With a mean-field microkinetic model on RPBE//rev-vdW-DF2 (worse than guessing on published processes), we obtain for Mo growth on Mo(110) by thermal ALD, half-cycle A: Mo(C6H6)2, half-cycle B: H2 (doses: 10 Pa for 2 s then 100 Pa for 10 s, with 5 s purges) (remark: this model missed its lab check; the model has no sink for the precursor's carbon, so any that stays limits growth; self-limited growth, with solid Mo2C favoured; growth that counts as self-limited may still rise with the dose) a net Mo growth per cycle at 200 °C of 3.4 atoms/nm².
With a mean-field microkinetic model on rev-vdW-DF2 (worse than guessing on published processes), we obtain for thermal ABC-type ALD of Mo3Si (A = MoO2Br2, B = SiHCl3, C = H2) on Si-terminated Mo3Si(110) (doses: 10 Pa for 2 s then 100 Pa for 10 s then 100 Pa for 10 s, with 5 s purges) (remark: this model missed its lab check; some by-products' volatility is assumed; saturation is unsure, as dense layers rebuild the surface; no growth of Mo3Si, with solid SiO2 favoured; that may be false, as this functional puts deposition too far uphill; not yet steady) a net Mo growth per cycle at 100 °C of 0.00 atoms/nm² and a net Si growth per cycle at 100 °C of 0.0086 atoms/nm².